DFT results

formula & space group & system & method & remark & result \\
\hline
SnGe & C2/m & (100) surface, 16.1 Å film & PBE & - & DOS within ~0.2 eV of E$_F$ 0.449 states/eV per atom \\
AgCuNiSn & - & (110)-oriented slab, about 9 Å thick, with gold in place of the outermost tin & PBEsol & - & DOS within ~0.2 eV of E$_F$ 0.485 states/eV per atom \\
milotaite (PdSbSe) & - & (001) facet, t$_{film}$ = 12.6 Å & PBEsol & - & DOS within ~0.2 eV of E$_F$ 0.348 states/eV per atom \\
CoIr$_2$ & C2/c, No. 15 & (001) facet, t$_{film}$ = 6.5 Å & r²SCAN & - & DOS within ~0.2 eV of E$_F$ 1.025 states/eV per atom; spin polarisation in the vicinity of the Fermi level -14.81 % \\
indium(III) phosphide (InP) & - & (110)-oriented slab, about 10 Å thick, with boron in place of the outermost indium & PBE & doubtful & DOS within ~0.2 eV of E$_F$ 0.578 states/eV per atom \\
AlRuW & P3m1, No. 156 & (11$\bar{2}$0) facet, t$_{film}$ = 4.2 Å & r²SCAN & - & DOS within ~0.2 eV of E$_F$ 0.886 states/eV per atom \\
Pt2Se3Te & P3m1 & sheet, 3 layers & PBE+D3(BJ) & - & DOS within ~0.2 eV of E$_F$ 0.271 states/eV per atom \\
Hf$_3$N$_6$Nb$_2$Ti & C2/m, No. 12 & (100) facet, t$_{film}$ = 6.7 Å & PBE & - & DOS within ~0.2 eV of E$_F$ 0.418 states/eV per atom \\
tantalum mononitride (TaN) & P6$_3$/mmc, No. 194 & (10$\bar{1}$0) facet, t$_{film}$ = 10.0 Å & PBEsol & - & DOS within ~0.2 eV of E$_F$ 0.388 states/eV per atom \\
CdPb & R$\bar{3}$m, No. 166 & (11$\bar{2}$0) facet, t$_{film}$ = 8.5 Å & LDA & - & DOS within ~0.2 eV of E$_F$ 0.545 states/eV per atom \\
Ni2SiGe & Pmc21 & - & PBE & - & DOS within ~0.2 eV of E$_F$ 0.259 states/eV per atom \\
Hf$_2$N$_3$Nb & Cmcm, No. 63 & (001) facet, t$_{film}$ = 4.5 Å & PBEsol & - & DOS within ~0.2 eV of E$_F$ 0.473 states/eV per atom \\
PdCuSn2 & Pnnm & (010) surface, 10.6 Å film & PBEsol & doubtful & DOS within ~0.2 eV of E$_F$ 0.507 states/eV per atom \\
Ge$_2$RhTe$_6$V & R3, No. 146 & - & PBE+D3(BJ) & - & DOS within ~0.2 eV of E$_F$ 0.398 states/eV per atom; spin polarisation in the vicinity of the Fermi level 76.82 %; max. atomic spin moment m$_s$ 1.979 μB \\
AsCuSiZr & P4/nmm, No. 129 & (100) facet, t$_{film}$ = 7.3 Å & PBEsol & - & DOS within ~0.2 eV of E$_F$ 0.507 states/eV per atom \\
As$_2$NaSn$_2$ & R$\bar{3}$m, No. 166 & - & r2SCAN+SOC & - & DOS within ~0.2 eV of E$_F$ 0.303 states/eV per atom \\
TaNbCN & P3m1 & (11-20) surface, 9.0 Å film & PBEsol & - & DOS within ~0.2 eV of E$_F$ 0.573 states/eV per atom \\
PdPtSi$_2$ & Pmn2$_1$, No. 31 & (100) facet, t$_{film}$ = 7.1 Å & PBE & - & DOS within ~0.2 eV of E$_F$ 0.367 states/eV per atom \\
NiAs-type PtSb & P6$_3$/mmc, No. 194 & - & PBE & - & DOS within ~0.2 eV of E$_F$ 0.486 states/eV per atom \\
Cr$_2$N$_5$Ti$_3$ & C2/m, No. 12 & - & PBE & - & DOS within ~0.2 eV of E$_F$ 0.286 states/eV per atom; spin polarisation in the vicinity of the Fermi level -52.72 %; max. atomic spin moment m$_s$ 2.299 μB \\
1T-PtSSe & - & - & LDA & doubtful & DOS within ~0.2 eV of E$_F$ 0.154 states/eV per atom \\
WMoTe4 & Pm & sheet, 2 layers & PBE & - & DOS within ~0.2 eV of E$_F$ 0.225 states/eV per atom \\
NiAs-type lanthanum monoiodide & - & (11$\bar{2}$0) facet, t$_{film}$ = 4.0 Å & PBEsol & doubtful: the cell's symmetry or starting geometry may have kept it from a lower structure & DOS within ~0.2 eV of E$_F$ 2.109 states/eV per atom \\
TiCrC2 & R-3m & - & LDA & - & DOS within ~0.2 eV of E$_F$ 0.495 states/eV per atom; average electron speed at the Fermi level 2.823 10⁵ m/s \\
NiSiV & F$\bar{4}$3m, No. 216 & - & PBE & - & DOS within ~0.2 eV of E$_F$ 1.294 states/eV per atom; average electron speed at the Fermi level 1.387 10⁵ m/s; spin polarisation in the vicinity of the Fermi level 84.16 %; max. atomic spin moment m$_s$ 0.856 μB \\
yttrium antimonide (YSb) & - & (001)-oriented slab, about 9 Å thick, with scandium in place of the outermost yttrium & PBE & doubtful & DOS within ~0.2 eV of E$_F$ 0.152 states/eV per atom \\
CHf$_2$Mo$_2$N & Cmmm, No. 65 & - & PBE & - & DOS within ~0.2 eV of E$_F$ 0.595 states/eV per atom \\
L12 AuCu$_3$ & Pm$\bar{3}$m, No. 221 & (111) facet, t$_{film}$ = 8.7 Å & PBE+D3(BJ) & doubtful & DOS within ~0.2 eV of E$_F$ 0.212 states/eV per atom \\
AlB$_2$MnV & Amm2, No. 38 & (010) facet, t$_{film}$ = 8.7 Å & PBEsol & doubtful & DOS within ~0.2 eV of E$_F$ 0.764 states/eV per atom \\
PtSn4-type IrSn$_4$ & - & (110) facet, t$_{film}$ = 11.3 Å & RPBE & - & DOS within ~0.2 eV of E$_F$ 0.392 states/eV per atom \\
Mo$_2$Ta$_2$W & C2/m, No. 12 & (100) facet, t$_{film}$ = 13.0 Å & r²SCAN & - & DOS within ~0.2 eV of E$_F$ 0.654 states/eV per atom \\
B2 nickel monoaluminide & - & (110) facet, t$_{film}$ = 12.3 Å & r²SCAN & - & DOS within ~0.2 eV of E$_F$ 0.477 states/eV per atom \\